Computed values

The (010) surface of SrAg2InGa (Imm2) (6.7 Å film) was studied in rMS-RPBEl (remark: doubtful: it includes the strain energy of another functional's geometry), where its surface energy equals 0.7 J m-2.

Within r²SCAN, the (11-20) surface of NiCo2Ge2 (P-6m2) (7.7 Å film) (remark: not the ground state) is found to have a DOS within ~0.2 eV of EF of 0.593 states/eV per atom, an electron spin polarization in an energy window around EF of -20.41 % and a highest spin moment of any atom of 1.644 μ_B.

Within PBEsol+D3, Cd substituting for Ga (site 2 of 2) in β-Ga2Se3 (Cc) (1 in 20) (remark: doubtful: it includes the strain energy of another functional's geometry) is found to have a substitution energy of 0.9 eV.

Sc4SiGeO10 (I-4m2) was studied in r²SCAN, where its density ρ equals 3.554 g/cc, its mean nearest-neighbor separation equals 1.849 Å, its lattice constant a equals 5.671 Å, its lattice constant c equals 12.80 Å, its Si–neighbour distance averaged over the 4 closest atoms equals 1.644 Å and its Ge–neighbour distance averaged over the 4 closest atoms equals 1.743 Å.

Within r²SCAN+rVV10, a neutral S vacancy (VS) (site 2 of 8) in MgHg4Zn3S8 (magnesium mercury zinc sulfide) (P3m1) (48-atom supercell, referenced to the pure elements) is found to have an E_form of 2.8 eV.

intermetallic Ag2Cu5Al5 (P3m1) was studied in HSE12s, where its bulk elastic modulus equals 95 GPa.

S on the O site (SO) (site 5 of 5) in SiO2 (Cmc21) (x_S = 3.12%) was studied in HSEsol (remark: doubtful: the cell isn't fully relaxed), where its calculated largest energy gap near the Fermi level equals 6.142 eV and its calculated gap between the highest occupied and lowest unoccupied levels equals 6.142 eV. As measured, undoped SiO2 (phase not stated) has a band gap of 9.0 eV (indirect).

Mo4S2Te3Se3 (Pm) was studied in SCAN+rVV10, where its volume per atom equals 22 Å^3/atom.

Within PBEsol, a neutral Hg vacancy (VHg) (site 1 of 4) in Hg7STe6 (I-4m2) (calculated in a cell of 28 atoms) (remark: doubtful) is found to have a net spin magnetisation per cell of 0.378 μ_B and a highest spin moment of any atom of 0.049 μ_B.

A (11-20)-oriented surface of intermetallic PtAu3 (P-6m2) (film 5.6 angstroms in thickness) was studied in HISS, where its calculated band gap equals 0.0 eV.

Within PBEsol, intermetallic WIr5Al4 (P4/mmm) is found to have a formation energy per atom of -0.8 eV/atom.

Ca substituting for Na (site 2 of 3) in Na2PdO3 (C2/m) (1 in 12) was studied in r²SCAN+SOC (remark: doubtful: a missing or small moment may come from starting with too little spin, or none), where its calculated largest energy gap near the Fermi level equals 1.320 eV and its calculated gap between the highest occupied and lowest unoccupied levels equals 0.000 eV.

A neutral In vacancy in MnAgIn2Se4 (I-42m) (32-atom cell, from the pure elements) was studied in LDA (remark: doubtful: it includes the strain energy of another functional's geometry), where its E_form equals 0.7 eV.

Within r²SCAN+SOC, As on the P site (AsP) (5-fold site) in MoP2 (molybdenum phosphide) (Cmc21) (x_As = 12.5%) is found to have a DOS within ~0.4 eV of EF of 0.172 states/eV per atom.

Within r²SCAN, GaAlO3 (gallium aluminum oxide) (R3c) is found to have a G_VRH of 134.1 GPa, a modulus of elasticity (Hill average) of 340.4 GPa, an elastic stiffness coefficient c11 of 460.2 GPa, an elastic stiffness coefficient c12 of 176.5 GPa, an elastic stiffness coefficient c13 of 128.9 GPa and an elastic stiffness coefficient c33 of 426.4 GPa.

intermetallic Zn2Ga (I4/mmm) was studied in r²SCAN+SOC, where its DOS within ~0.4 eV of EF equals 0.233 states/eV per atom.

B on the Ga site (BGa) (site 1 of 2) in In2GaSb3 (indium gallium antimonide) (P3m1) (1 of 8 replaced) was studied in HSE06 (remark: doubtful: it includes the strain energy of another functional's geometry), where its substitution energy equals 2.7 eV.

A (110)-oriented surface of intermetallic Ti4Nb4Rh (I4/mmm) (film 13.6 angstroms in thickness) was studied in SG4, where its DOS within ~0.2 eV of EF equals 1.381 states/eV per atom.

A neutral Se vacancy (VSe) (site 3 of 3) in Mo2SSe3 (Pmm2) (calculated in a cell of 48 atoms) was studied in GW (G0W0 from r²SCAN), where its calculated largest energy gap near the Fermi level equals 0.998 eV and its calculated gap between the highest occupied and lowest unoccupied levels equals 0.998 eV.

Within PET-OMat-S (machine-learned potential), a neutral Sn vacancy (VSn) in Y4SnPTe2 (P2/m) (32-atom supercell, referenced to the pure elements) is found to have an E_form of 2.1 eV.

Within r²SCAN, Cu substituting for Ag in SrAgAl6 (P4/mmm) (1 in 4) is found to have a DOS within ~0.4 eV of EF of 0.251 states/eV per atom.

A neutral N vacancy (next to 3 Al, 2 Ga and 1 In) in InGaAl2N4 (C2/m) (32-atom cell, from the pure elements) was studied in optB88-vdW (remark: doubtful: it includes the strain energy of another functional's geometry), where its E_form equals 3.3 eV.

Within HSE06, neutral Hf on the Cu site (HfCu) (site 4 of 4) in intermetallic HfCu8In3 (P3m1) (36-atom supercell, referenced to the pure elements) (remark: doubtful: it includes the strain energy of another functional's geometry) is found to have an E_form of 1.8 eV.

A neutral interstitial He atom (He_{i}) in Sr3CaO4 (strontium calcium oxide) (Pm-3m) (32-atom supercell, referenced to the pure elements) was studied in HSE06, where its E_form equals 1.2 eV.

Within DD-RSH-CAM, P on the N site (PN) in RuCd2C6N6 (P-31m) (1 of 18 replaced) is found to have a calculated largest energy gap near the Fermi level of 4.753 eV and a calculated gap between the highest occupied and lowest unoccupied levels of 4.753 eV.

Within DD-RSH-CAM, Br on the Cl site (BrCl) in CrFCl2 (Immm) (1 of 16 replaced) is found to have a calculated largest energy gap near the Fermi level of 5.255 eV, a calculated gap between the highest occupied and lowest unoccupied levels of 5.255 eV, a net spin magnetisation per cell of 0.000 μ_B and a highest spin moment of any atom of 2.661 μ_B.

Within HSE06, a neutral Al vacancy (VAl) (next to 9 Al and 5 Co) in intermetallic Co2Al3 (I4/mmm) (25-atom host supercell, Al-rich regime) (remark: doubtful: it includes the strain energy of another functional's geometry) is found to have an E_form of 2.8 eV.

Ca4Y3ScTe8 (calcium yttrium scandium telluride) (R-3m) was studied in optB88-vdW, where its DOS within ~0.4 eV of EF equals 0.506 states/eV per atom.

A neutral interstitial H atom (H_{i}) in NaHgBiF6 (sodium mercury bismuth fluoride) (P3) (calculated in a cell of 27 atoms) was studied in PBEsol, where its maximum host-atom displacement equals 0.524 Å.

Within r²SCAN, Rb2PdH4 (rubidium palladium hydride) (I4/mmm) is found to have a calculated band gap of 2.9 eV.

Within r²SCAN, Sc4SiGe3O14 (R-3m) (remark: doubtful) is found to have an electron effective mass m* of 1.89 mₑ.

Ti2V2AlN3 (titanium vanadium aluminum nitride) (P63/mmc) was studied in PET-OMAD-S (machine-learned potential), where its bulk elastic modulus equals 208 GPa.